Relaxed structures from a DFT study of interstitial N at the Frank partial of vacancy type in Si (Fd-3m)

They can include metastable forms and reference structures, such as a clean host or a free molecule. Learned potentials proposed many of the starting structures, and made any amorphous part.

The defect in the dipole's cell (NSi616, net moment 1 μB), relaxed in r2SCAN:
617
Lattice="21.269 -20.057 -2.2998 19.0102 20.057 1.6686 0 0 15.3992" pbc="T T T"
Si 34.033 -6.048 -0.559
Si 34.039 -3.654 -0.566
Si 36.274 -2.79 -0.585
Si 36.298 -0.396 -0.609
Si 31.853 -7.041 -0.518
Si 29.604 -3.202 -0.486
Si 22.998 -13.388 -0.355
Si 23.029 -11.037 -0.365
Si 29.715 -10.595 -0.441
Si 25.258 -10.168 -0.398
Si 25.29 -7.812 -0.406
Si 20.74 -7.3 -0.37
Si 27.482 -6.818 -0.445
Si 20.73 -4.994 -0.379
Si 27.513 -4.451 -0.441
Si 16.346 -4.17 -0.357
Si 22.929 -4.22 -0.398
Si 22.754 -1.94 -0.401
Si 18.612 -1.139 -0.4
Si 24.86 -1.117 -0.433
Si 18.438 -17.279 -0.306
Si 20.712 -16.526 -0.325
Si 20.742 -14.176 -0.327
Si 16.196 -13.317 -0.281
Si 16.206 -10.956 -0.283
Si 18.487 -10.34 -0.324
Si 18.501 -8.023 -0.342
Si 14.024 -6.88 -0.292
Si 14.04 -4.546 -0.336
Si 29.646 -0.767 -0.287
Si 11.765 -9.712 -0.181
Si 11.734 -7.324 -0.156
Si 7.362 -6.053 -0.075
Si 7.395 -3.635 -0.035
Si 9.664 -2.886 -0.045
Si 0.569 0.391 0.045
Si 2.818 -0.38 0.058
Si 7.314 0.439 0.137
Si 9.549 -0.349 0.24
Si 27.807 -0.12 1.127
Si 13.185 -1.37 1.258
Si 39.701 -0.378 1.332
Si 37.452 0.394 1.327
Si 30.73 -6.325 1.431
Si 30.744 -3.901 1.439
Si 32.933 -2.887 1.381
Si 15.463 -1.138 1.409
Si 33.112 -0.458 1.352
Si 30.954 0.369 1.364
Si 30.664 2.909 1.436
Si 32.914 3.669 1.409
Si 32.935 6.085 1.436
Si 26.372 -13.256 1.541
Si 26.4 -10.88 1.526
Si 28.58 -9.877 1.49
Si 28.616 -7.487 1.485
Si 24.119 -7.159 1.524
Si 24.11 -4.839 1.523
Si 26.297 -3.921 1.481
Si 19.653 -1.919 1.523
Si 26.067 -1.642 1.46
Si 15.435 1.127 1.51
Si 28.561 7.359 1.515
Si 28.527 9.746 1.535
Si 21.863 -17.287 1.598
Si 24.121 -16.49 1.582
Si 17.327 -14.121 1.638
Si 24.144 -14.127 1.569
Si 19.602 -13.423 1.604
Si 19.626 -11.086 1.596
Si 21.879 -10.323 1.564
Si 15.119 -10.089 1.649
Si 21.895 -7.993 1.553
Si 15.116 -7.746 1.628
Si 17.406 -7.238 1.587
Si 17.429 -4.94 1.567
Si 19.649 -4.225 1.553
Si 12.969 -3.655 1.587
Si 21.807 -1.153 1.556
Si 21.755 1.148 1.62
Si 17.543 1.948 1.574
Si 23.963 4.178 1.619
Si 26.264 4.566 1.65
Si 19.563 5.004 1.642
Si 26.274 6.902 1.61
Si 21.79 8.039 1.638
Si 21.803 10.358 1.647
Si 24.084 10.983 1.617
Si 24.097 13.344 1.632
Si 12.846 -10.638 1.727
Si 23.915 1.901 1.667
Si 17.363 4.227 1.659
Si 12.775 4.421 1.73
Si 19.551 7.311 1.663
Si 14.992 7.808 1.709
Si 15.023 10.168 1.722
Si 17.251 11.044 1.689
Si 17.28 13.396 1.699
Si 19.536 14.188 1.673
Si 19.563 16.538 1.688
Si 21.837 17.293 1.673
Si 8.417 -6.995 1.834
Si 10.662 -6.367 1.794
Si 10.665 -3.949 1.838
Si 12.802 6.799 1.753
Si 10.562 10.607 1.785
Si 3.977 -3.548 1.921
Si 6.249 -2.801 1.907
Si 10.694 3.144 1.931
Si 6.232 3.66 1.94
Si 6.243 6.054 1.913
Si 8.421 7.056 1.88
Si 6.196 -0.388 2.037
Si 3.958 0.407 1.994
Si 3.996 2.8 1.955
Si 10.564 0.677 2.22
N 28.308 0.32 2.753
Si 12.607 -0.123 3.125
Si 29.788 -0.51 3.218
Si 31.872 -7.066 3.339
Si 34.047 -6.057 3.299
Si 34.067 -3.663 3.299
Si 29.568 -3.067 3.322
Si 36.297 -2.79 3.274
Si 16.471 -1.9 3.347
Si 36.378 -0.396 3.279
Si 34.169 0.411 3.277
Si 34.049 2.826 3.326
Si 36.314 3.572 3.3
Si 29.717 -10.598 3.409
Si 25.292 -7.798 3.447
Si 27.479 -6.78 3.413
Si 27.504 -4.394 3.415
Si 18.617 -1.139 3.431
Si 14.219 1.583 3.425
Si 29.672 3.981 3.382
Si 29.647 6.399 3.412
Si 31.885 7.032 3.375
Si 20.719 -16.522 3.529
Si 20.747 -14.172 3.526
Si 23.002 -13.383 3.498
Si 23.032 -11.032 3.486
Si 18.489 -10.337 3.527
Si 25.261 -10.158 3.455
Si 18.507 -8.018 3.51
Si 20.747 -7.294 3.483
Si 20.743 -4.985 3.476
Si 14.042 -4.546 3.513
Si 16.348 -4.168 3.49
Si 22.948 -4.213 3.46
Si 22.857 -1.925 3.473
Si 25.001 -1.137 3.475
Si 18.571 1.161 3.488
Si 20.72 1.929 3.53
Si 27.378 3.623 3.549
Si 22.881 4.954 3.542
Si 25.183 7.775 3.532
Si 25.177 10.12 3.532
Si 27.45 10.674 3.474
Si 18.448 -17.275 3.553
Si 16.197 -13.315 3.571
Si 16.208 -10.953 3.568
Si 14.025 -6.88 3.557
Si 25.035 1.119 3.551
Si 13.975 3.868 3.628
Si 20.663 4.236 3.556
Si 16.164 4.821 3.594
Si 16.159 7.148 3.623
Si 22.896 7.254 3.553
Si 18.385 7.997 3.591
Si 18.403 10.33 3.606
Si 20.657 11.102 3.576
Si 20.683 13.44 3.591
Si 16.135 14.138 3.63
Si 22.959 14.146 3.563
Si 16.156 16.502 3.635
Si 18.413 17.301 3.618
Si 11.766 -9.711 3.669
Si 11.735 -7.323 3.694
Si 11.666 7.495 3.692
Si 11.703 9.885 3.699
Si 13.882 10.887 3.655
Si 13.909 13.264 3.659
Si 7.361 -6.051 3.774
Si 7.393 -3.634 3.815
Si 9.663 -2.885 3.805
Si 9.561 6.323 3.803
Si 2.819 -0.379 3.91
Si 0.571 0.393 3.899
Si 27.352 1.288 3.853
Si 7.366 2.875 3.868
Si 9.549 3.892 3.851
Si 7.31 0.439 3.988
Si 9.546 -0.349 4.09
Si 13.192 -1.371 5.104
Si 30.729 -3.879 5.218
Si 32.919 -2.869 5.214
Si 33.027 -0.431 5.158
Si 39.725 -0.38 5.202
Si 30.824 0.403 5.158
Si 37.49 0.397 5.209
Si 28.579 -9.876 5.336
Si 28.615 -7.484 5.327
Si 30.722 -6.313 5.252
Si 15.472 -1.138 5.251
Si 15.433 1.127 5.346
Si 30.649 2.932 5.3
Si 32.912 3.67 5.268
Si 32.935 6.086 5.288
Si 24.121 -16.49 5.435
Si 24.144 -14.127 5.421
Si 26.372 -13.256 5.392
Si 19.627 -11.084 5.448
Si 26.4 -10.88 5.376
Si 21.881 -10.317 5.415
Si 21.901 -7.985 5.406
Si 17.403 -7.24 5.436
Si 24.127 -7.14 5.38
Si 17.426 -4.942 5.416
Si 24.127 -4.814 5.385
Si 19.646 -4.226 5.4
Si 26.317 -3.869 5.371
Si 12.97 -3.655 5.436
Si 19.646 -1.92 5.355
Si 21.798 -1.156 5.384
Si 21.782 1.145 5.434
Si 17.54 1.949 5.397
Si 23.972 4.166 5.449
Si 26.28 6.892 5.439
Si 28.566 7.353 5.354
Si 28.529 9.742 5.38
Si 21.862 -17.288 5.454
Si 17.323 -14.123 5.49
Si 19.6 -13.423 5.456
Si 15.115 -10.093 5.5
Si 15.113 -7.748 5.478
Si 26.123 -1.574 5.473
Si 23.954 1.886 5.458
Si 17.362 4.227 5.503
Si 26.275 4.55 5.45
Si 19.561 5.006 5.481
Si 19.549 7.313 5.506
Si 21.787 8.041 5.476
Si 21.802 10.361 5.491
Si 17.251 11.045 5.538
Si 24.081 10.99 5.458
Si 24.095 13.349 5.478
Si 17.281 13.397 5.549
Si 19.536 14.189 5.523
Si 19.564 16.539 5.539
Si 21.837 17.294 5.524
Si 12.841 -10.642 5.577
Si 10.662 -6.367 5.643
Si 12.774 4.422 5.579
Si 12.802 6.8 5.603
Si 14.992 7.809 5.558
Si 15.024 10.168 5.572
Si 10.571 10.59 5.639
Si 8.418 -6.996 5.681
Si 10.666 -3.948 5.687
Si 8.421 7.054 5.731
Si 3.976 -3.548 5.773
Si 6.248 -2.801 5.758
Si 3.994 2.8 5.807
Si 10.694 3.144 5.78
Si 6.231 3.659 5.792
Si 6.242 6.054 5.764
Si 6.193 -0.388 5.89
Si 27.741 0.113 5.905
Si 3.953 0.407 5.85
Si 10.567 0.677 6.068
Si 29.732 -0.672 6.946
Si 12.612 -0.121 6.969
Si 34.039 -6.048 7.143
Si 34.048 -3.653 7.14
Si 29.601 -3.146 7.149
Si 36.283 -2.789 7.119
Si 36.33 -0.395 7.117
Si 34.1 0.404 7.109
Si 31.86 -7.048 7.174
Si 16.476 -1.901 7.192
Si 34.037 2.822 7.181
Si 36.305 3.569 7.153
Si 29.625 3.986 7.24
Si 31.873 7.026 7.226
Si 22.997 -13.387 7.348
Si 23.029 -11.035 7.337
Si 29.717 -10.595 7.255
Si 25.259 -10.162 7.305
Si 25.293 -7.803 7.299
Si 20.737 -7.301 7.333
Si 27.484 -6.798 7.266
Si 20.73 -4.994 7.326
Si 27.515 -4.421 7.277
Si 16.347 -4.169 7.339
Si 22.929 -4.218 7.313
Si 22.756 -1.938 7.337
Si 18.624 -1.139 7.275
Si 18.556 1.161 7.308
Si 14.225 1.584 7.268
Si 20.699 1.932 7.33
Si 29.629 6.403 7.266
Si 27.45 10.673 7.319
Si 18.43 -17.281 7.407
Si 20.707 -16.528 7.381
Si 20.74 -14.177 7.377
Si 16.183 -13.325 7.421
Si 16.2 -10.962 7.418
Si 18.482 -10.344 7.376
Si 18.499 -8.025 7.36
Si 14.024 -6.88 7.407
Si 14.041 -4.546 7.363
Si 24.86 -1.111 7.36
Si 27.317 3.69 7.4
Si 20.657 4.239 7.393
Si 16.165 4.821 7.44
Si 22.874 4.956 7.369
Si 22.892 7.257 7.387
Si 25.176 7.787 7.355
Si 18.386 7.997 7.438
Si 25.174 10.128 7.368
Si 20.657 11.102 7.424
Si 20.682 13.441 7.441
Si 22.959 14.147 7.413
Si 11.763 -9.712 7.518
Si 11.734 -7.324 7.543
Si 24.828 1.154 7.47
Si 13.976 3.869 7.475
Si 16.16 7.149 7.471
Si 11.67 7.489 7.546
Si 18.403 10.33 7.456
Si 13.886 10.883 7.51
Si 13.916 13.259 7.517
Si 16.141 14.134 7.485
Si 16.165 16.498 7.494
Si 18.42 17.3 7.474
Si 7.362 -6.053 7.623
Si 11.708 9.877 7.554
Si 7.395 -3.635 7.664
Si 9.664 -2.885 7.654
Si 27.096 1.402 7.703
Si 7.369 2.875 7.718
Si 9.551 3.89 7.701
Si 9.563 6.321 7.654
Si 2.818 -0.381 7.773
Si 0.57 0.392 7.77
Si 7.315 0.439 7.838
Si 9.552 -0.348 7.94
Si 30.706 0.366 8.935
Si 13.19 -1.368 8.95
Si 32.942 -0.425 8.996
Si 30.721 -6.32 9.104
Si 30.732 -3.89 9.082
Si 32.906 -2.865 9.063
Si 15.468 -1.137 9.094
Si 39.68 -0.38 9.057
Si 37.419 0.391 9.069
Si 30.605 2.911 9.135
Si 32.878 3.653 9.116
Si 32.918 6.073 9.138
Si 26.372 -13.258 9.24
Si 26.4 -10.882 9.225
Si 28.581 -9.884 9.187
Si 28.617 -7.495 9.18
Si 24.123 -7.142 9.227
Si 24.121 -4.815 9.231
Si 26.307 -3.862 9.21
Si 19.615 -1.925 9.221
Si 15.439 1.128 9.19
Si 17.546 1.949 9.237
Si 28.551 7.36 9.206
Si 28.525 9.746 9.231
Si 21.863 -17.289 9.299
Si 24.121 -16.491 9.282
Si 17.309 -14.135 9.34
Si 24.144 -14.128 9.269
Si 19.589 -13.43 9.305
Si 19.621 -11.09 9.297
Si 21.876 -10.321 9.265
Si 15.108 -10.099 9.35
Si 21.896 -7.988 9.255
Si 15.108 -7.754 9.328
Si 17.397 -7.246 9.287
Si 17.418 -4.948 9.266
Si 19.636 -4.23 9.253
Si 12.97 -3.653 9.285
Si 26.046 -1.572 9.297
Si 21.757 -1.15 9.263
Si 21.631 1.149 9.286
Si 23.749 1.936 9.322
Si 17.362 4.227 9.349
Si 23.927 4.203 9.305
Si 26.221 4.629 9.28
Si 19.561 5.006 9.327
Si 26.251 6.948 9.279
Si 21.788 8.04 9.321
Si 21.802 10.359 9.338
Si 24.082 10.986 9.306
Si 24.096 13.346 9.327
Si 12.834 -10.649 9.427
Si 12.779 4.418 9.431
Si 19.55 7.313 9.353
Si 14.996 7.805 9.411
Si 15.026 10.165 9.427
Si 17.254 11.042 9.392
Si 17.282 13.394 9.405
Si 19.537 14.186 9.377
Si 19.565 16.537 9.395
Si 21.838 17.292 9.379
Si 8.418 -6.995 9.532
Si 10.662 -6.367 9.493
Si 10.666 -3.948 9.536
Si 12.806 6.796 9.456
Si 10.566 10.602 9.482
Si 3.979 -3.553 9.624
Si 6.25 -2.803 9.608
Si 27.652 0.125 9.638
Si 10.698 3.143 9.63
Si 6.234 3.66 9.641
Si 6.244 6.054 9.613
Si 8.422 7.056 9.579
Si 6.201 -0.39 9.74
Si 3.964 0.406 9.7
Si 3.998 2.8 9.657
Si 10.575 0.676 9.921
Si 29.61 -0.679 10.763
Si 12.623 -0.12 10.823
Si 31.856 -7.049 11.03
Si 34.029 -6.041 10.996
Si 34.028 -3.642 10.997
Si 29.567 -3.146 10.993
Si 36.263 -2.788 10.974
Si 16.448 -1.903 11.045
Si 36.233 -0.394 10.986
Si 33.951 0.389 11.002
Si 33.996 2.807 11.035
Si 36.277 3.557 11.003
Si 29.719 -10.603 11.105
Si 25.289 -7.806 11.145
Si 27.477 -6.805 11.11
Si 27.503 -4.43 11.115
Si 18.587 -1.136 11.129
Si 14.242 1.582 11.123
Si 29.59 3.974 11.085
Si 29.615 6.395 11.114
Si 31.86 7.017 11.075
Si 18.434 -17.281 11.245
Si 20.709 -16.527 11.225
Si 20.741 -14.177 11.223
Si 22.997 -13.387 11.196
Si 23.029 -11.036 11.185
Si 18.476 -10.35 11.226
Si 25.257 -10.164 11.153
Si 18.495 -8.031 11.209
Si 20.735 -7.305 11.183
Si 20.726 -4.999 11.176
Si 14.036 -4.549 11.212
Si 16.34 -4.172 11.189
Si 22.926 -4.223 11.163
Si 22.754 -1.944 11.196
Si 24.86 -1.114 11.223
Si 18.511 1.164 11.179
Si 20.641 1.943 11.214
Si 27.269 3.77 11.198
Si 22.856 4.978 11.235
Si 22.881 7.273 11.247
Si 25.167 7.798 11.219
Si 25.17 10.135 11.226
Si 27.448 10.674 11.172
Si 16.169 -13.337 11.27
Si 16.192 -10.971 11.267
Si 14.02 -6.883 11.257
Si 24.672 1.149 11.259
Si 26.898 1.516 11.316
Si 13.981 3.865 11.328
Si 20.642 4.248 11.251
Si 16.17 4.816 11.293
Si 16.165 7.143 11.323
Si 18.391 7.991 11.291
Si 18.407 10.324 11.307
Si 20.661 11.095 11.276
Si 20.686 13.435 11.292
Si 16.133 14.138 11.335
Si 22.962 14.14 11.265
Si 16.148 16.503 11.345
Si 18.408 17.3 11.325
Si 11.761 -9.714 11.368
Si 11.731 -7.327 11.393
Si 11.669 7.494 11.393
Si 11.703 9.886 11.4
Si 13.882 10.888 11.358
Si 13.905 13.267 11.366
Si 7.362 -6.053 11.474
Si 7.396 -3.635 11.515
Si 9.666 -2.886 11.505
Si 9.552 3.891 11.549
Si 9.564 6.321 11.501
Si 2.82 -0.383 11.612
Si 0.571 0.39 11.603
Si 7.37 2.874 11.567
Si 7.319 0.438 11.687
Si 9.554 -0.349 11.79
Si 13.191 -1.367 12.81
Si 30.711 -3.88 12.938
Si 32.878 -2.859 12.925
Si 32.739 -0.426 12.916
Si 39.692 -0.382 12.884
Si 30.218 0.353 12.938
Si 37.439 0.391 12.881
Si 28.58 -9.89 13.033
Si 28.614 -7.505 13.023
Si 30.707 -6.314 12.956
Si 15.47 -1.139 12.96
Si 30.528 2.902 13.006
Si 32.836 3.624 12.969
Si 32.899 6.055 12.988
Si 21.861 -17.289 13.145
Si 24.12 -16.492 13.13
Si 24.143 -14.129 13.117
Si 26.372 -13.261 13.089
Si 19.626 -11.085 13.145
Si 26.399 -10.886 13.072
Si 21.881 -10.314 13.113
Si 21.905 -7.98 13.103
Si 17.396 -7.246 13.136
Si 24.135 -7.128 13.075
Si 17.415 -4.949 13.115
Si 24.141 -4.794 13.076
Si 19.631 -4.231 13.1
Si 26.337 -3.824 13.052
Si 12.97 -3.654 13.136
Si 19.587 -1.926 13.064
Si 26.181 -1.505 13.094
Si 21.721 -1.148 13.096
Si 15.438 1.126 13.061
Si 21.621 1.152 13.148
Si 17.545 1.948 13.124
Si 26.227 4.619 13.149
Si 26.251 6.941 13.139
Si 28.551 7.354 13.06
Si 28.524 9.742 13.082
Si 17.317 -14.129 13.184
Si 19.595 -13.425 13.151
Si 15.111 -10.097 13.199
Si 15.108 -7.753 13.176
Si 27.679 0.391 13.172
Si 23.739 1.941 13.179
Si 17.362 4.226 13.21
Si 23.928 4.206 13.157
Si 19.561 5.005 13.192
Si 19.551 7.311 13.212
Si 21.788 8.04 13.187
Si 21.803 10.359 13.197
Si 17.253 11.04 13.239
Si 24.083 10.983 13.167
Si 24.097 13.344 13.182
Si 19.537 14.184 13.224
Si 19.563 16.535 13.24
Si 21.837 17.29 13.225
Si 12.838 -10.645 13.276
Si 10.662 -6.368 13.343
Si 12.778 4.42 13.28
Si 12.804 6.799 13.303
Si 14.995 7.805 13.258
Si 15.025 10.165 13.273
Si 10.565 10.601 13.334
Si 17.28 13.393 13.25
Si 8.418 -6.997 13.383
Si 10.667 -3.949 13.387
Si 8.423 7.051 13.428
Si 3.978 -3.551 13.473
Si 6.25 -2.802 13.457
Si 3.961 0.406 13.544
Si 3.997 2.799 13.505
Si 10.696 3.145 13.481
Si 6.233 3.658 13.489
Si 6.244 6.052 13.462
Si 6.199 -0.389 13.586
Si 10.569 0.678 13.77
Si 12.612 -0.121 14.677
Si 34.046 0.39 14.767
Si 36.294 3.562 14.842
Si 16.466 -1.901 14.907
Si 34.022 2.809 14.867
Si 31.869 7.024 14.926
Si 14.227 1.583 14.98
Si 29.614 3.988 14.96
Si 29.625 6.404 14.973
Si 27.449 10.672 15.024
Si 24.753 1.149 15.07
Si 18.551 1.161 15.055
Si 26.994 1.5 15.083
Si 20.693 1.933 15.107
Si 27.297 3.768 15.081
Si 20.656 4.24 15.112
Si 16.166 4.819 15.147
Si 22.874 4.961 15.102
Si 22.891 7.26 15.108
Si 25.179 7.776 15.089
Si 18.388 7.995 15.144
Si 25.175 10.12 15.085
Si 20.658 11.099 15.129
Si 20.684 13.438 15.142
Si 22.961 14.143 15.116
Si 13.977 3.867 15.179
Si 16.161 7.146 15.174
Si 11.667 7.495 15.243
Si 18.405 10.327 15.158
Si 13.882 10.887 15.205
Si 13.905 13.264 15.21
Si 16.133 14.136 15.18
Si 16.15 16.5 15.187
Si 18.409 17.298 15.168
Si 11.702 9.886 15.251
Si 7.368 2.875 15.417
Si 9.55 3.892 15.4
Si 9.562 6.323 15.353
